compound  system  functional  remark  percentage of sites with q = +2 as the lowest-energy charge state [%]  percentage of sites with q = 0 as the lowest-energy charge state [%]
vacant O site in amorphous In–Si–Zn oxide (In:Si:Zn = 3:1:2)  23 electron-trapping sites sampled, Fermi level at the CBM  DFT (r2SCAN)  a learned potential made the glass; not checked against measurements  83  17
an O vacancy in amorphous In-Ga-Zn oxide (In:Ga:Zn = 10:1:1)  23 sampled sites that can trap electrons, Fermi level at the conduction band minimum  HSE06 (relaxed in HSE06)  a learned potential made the glass; not checked against measurements  87  13